Ni3Sn (Pmmn) | LDA (remark: doubtful: it includes the strain energy of another functional's geometry) | formation energy from the elements -0.24 eV/atom; vs measured: Ni3Sn (P63/mmc): formation enthalpy -97.3 kJ/mol (298 K)
(010) orthorhombic Ni2Pd4Si3 surface (Amm2, #38), 10.6 Å film | PBE | WF 4.58 eV
monoclinic HgMg5SSe5 (Cm, #8) | MACE-MPA-0 (machine-learned potential) | formation energy from the elements -1.10 eV/atom
Ni3Al4 (C2/m) | AM05 (remark: doubtful: it includes the strain energy of another functional's geometry) | formation energy from the elements -0.34 eV/atom
LaBiAl2O6 (P4/mmm) | r2SCAN (remark: doubtful) | m_e* 0.73 m₀
(010) monoclinic GaAlIn4As6 surface (Cm, #8), 6.3 Å film | PBE | E_vac − E_CBM 4.25 eV
m-GaTe, nanosheet, 2 layers | PBE+D3 (remark: doubtful: it includes the strain energy of another functional's geometry) | cleaving energy 0.48 J m⁻²
orthorhombic Sn3GeO8 (Immm, #71), fluorine atom occupying an oxygen lattice site (FO) (site 1 of 3), 1 in 16 | LDA (remark: doubtful: it includes the strain energy of another functional's geometry) | substitutional energy 0.31 eV
orthorhombic GaInAlPSb2 (C2221, #20) | PET-MAD-S 1.6 (machine-learned potential) | formation energy from the elements -0.29 eV/atom
(11-20) hexagonal ZnSe surface, 4.0 Å film | PBE | surface energy σ 0.22 J m⁻²; vs measured: ZnSe (F-43m): surface energy 0.6 J/m² ((110) face, fracture energy, fracture experiments)
monoclinic Si3Ge3N8 (Pm, #6), bismuth atom occupying a germanium lattice site (BiGe) (site 2 of 3), 1 in 6 | r2SCAN (remark: doubtful: the moment doesn't fit the electron count, so bands are partly filled on this k-mesh) | total spin moment per cell 0.501 μB | maximum spin magnetic moment on a single atom 0.101 μB
Be12Ti (C2/m) | PBEsol | unit-cell parameter a 8.418 Å | b-axis length 7.315 Å | lattice parameter c 4.165 Å